Simulation summary

Within DFT-r2SCAN, MgAu3Zn2 in Cmmm is found to have a mean Bader atomic volume of magnesium of 5.5 Å³, a mean Bader atomic volume of gold of 22.7 Å³ and a mean Bader atomic volume of zinc of 11.7 Å³.

Within r2SCAN+U, Br3Ce3O6Ta in P63/m is found to have a per-atom electron population of the occupied O(2p) states of 4.8, an O 2p-band center vs. EF (occupied states) of -3.61 eV, a per-atom electron population of the occupied Br(4p) states of 5.3 and a Br 4p-band center vs. EF (occupied states) of -2.60 eV.